## the Si adatom on Pd/Si-terminated Fe2P-type Pd2Si(10-10), ideal cut, lowest-energy termination
DFT (r2SCAN) results
remark: this method missed its lab check on pure metals' adatoms; the crystal distorts easily, so it may depend on the cell
migration energy barrier in the [001] direction: 0.79 eV
total activation energy of diffusion (E_form + E_mig) in the [001] direction, stoichiometric crystal at 300 °C: 1.44 eV
hopping barrier along [001] measured from the deepest metastable state on the hop path: 0.52 eV
diffusion barrier E_m perpendicular to [001]: 0.87 eV
activation energy for diffusion perpendicular to [001] (formation + migration), stoichiometric crystal at 300 °C: 1.52 eV

## α-cristobalite SiO2(101) with 4.9 single silanols per nm², etch step (*O)3SiH + HF(g) + H2O(g) → (*O)3SiF + H2(g) + H2O(g) (HF replacing H, with H2O as the proton's relay), 1.63 nm² cell
transition-state theory on r2SCAN+rVV10 results
remark: this method missed its lab check on barriers
log10 of the rate constant in s⁻¹ for reaction from the adsorbed state at 25 °C: -9.2
log10 of the rate constant in s⁻¹ for reaction from the adsorbed state at 250 °C: -0.4
log10 of the rate constant in s⁻¹ for reaction from the adsorbed state at 600 °C: 4.2